DFT results

Compound & Symmetry & Method & Remark & Total magnetic moment per atom [μB per atom] \\
\hline
CuCo2O4H & R-3m & r²SCAN+U & - & 0.00 \\
BaLa$_{47}$Ni$_{15}$C & #8 & r²SCAN & the magnetic order is undecided & 0.02 \\
Ac6PdI10 & P-1 & r²SCAN+rVV10 & - & 0.00 \\
NaTaN$_{2}$ & #122 & r²SCAN & - & 0.00 \\
MnFe$_{3}$Co$_{4}$ & #166 & r²SCAN & - & 2.37 \\
Li2Ti3Si3C & P63/mcm & r²SCAN & - & 0.00 \\
Sr8O7(O2) & Pmma & r²SCAN & - & 0.00 \\
PbMn$_{3}$(PO$_{4}$)$_{3}$ & #74 & r²SCAN+U & - & 0.00 \\
HfTi$_{2}$B$_{6}$ & #166 & r²SCAN & - & 0.00 \\
BaPtSi & #109 & r²SCAN & - & 0.00 \\
Tm4RuPt11 & P4/m & r²SCAN & 4f moments left out & 0.00 \\
Ge$_{6}$Si$_{6}$AsS$_{26}$ & #1 & r²SCANh & - & 0.00 \\
PdReN$_{2}$ & #187 & r²SCAN & - & 0.00 \\
Lu$_{8}$YAl$_{7}$O$_{24}$ & #2 & PBE0 & - & 0.00 \\
Y$_{2}$Hf$_{2}$N$_{3}$F$_{2}$ & #166 & r²SCAN & - & 0.00 \\
zincblende BeSe & - & r²SCAN+rVV10 & - & 0.00 \\
SnHPO$_{3}$ & #2 & r²SCAN & - & 0.00 \\
NaCaTiNbO$_{6}$ & #146 & GGA-PBEsol & - & 0.00 \\
Zn$_{2}$InAlAs$_{2}$S$_{2}$ & #4 & r²SCAN & - & 0.00 \\
Mg$_{11}$Zn$_{4}$VSe$_{16}$ & #139 & r²SCAN & - & 0.09 \\
triclinic Ag$_{15}$InS$_{16}$Se$_{8}$Sn$_{7}$Tc & P1, No. 1 & r²SCAN+rVV10 & - & 0.00 \\
Ge11Si13As2S52 & P1 & r²SCANh & - & 0.00 \\
ordered Ac$_{2}$Te$_{0.5}$S$_{2.5}$ & #9 & r²SCAN+rVV10 & - & 0.00 \\
Li$_{10}$PbHg$_{5}$Sn$_{4}$Te$_{20}$ & #82 & r²SCAN+rVV10 & - & 0.00 \\